According to r²SCAN+rVV10 with HSE06 band edges, a Se antisite on the As site (SeAs) in triclinic As2Se3 [P-1, #2] (2i site, fractional coordinates 0.39, 0.69, 0.67, growth regime where this defect forms most readily) has a formation energy with Fermi level at valence band top (charge +1) of 0.46 eV, a formation energy with Fermi level at valence band top (charge 0) of 1.08 eV and a formation energy with Fermi level at valence band top (charge -1) of 1.95 eV.

According to r²SCAN with HSE06 band edges, substitutional N on the As site (NAs) in monoclinic Ti2RhIrAs2 [Pm, #6] (Wyckoff position 1b at (0.12, 0.5, 0.88), most favourable chemical potential limit for the defect) has a formation energy with Fermi level at valence band top (charge +2) of 6.28 eV, a formation energy with Fermi level at valence band top (charge 0) of 5.85 eV, a formation energy with Fermi level at valence band top (charge -1) of 6.78 eV, a formation energy with Fermi level at valence band top (charge -2) of 7.80 eV, a formation energy with Fermi level at valence band top (charge -3) of 8.93 eV and a formation energy with Fermi level at valence band top (charge -4) of 10.21 eV.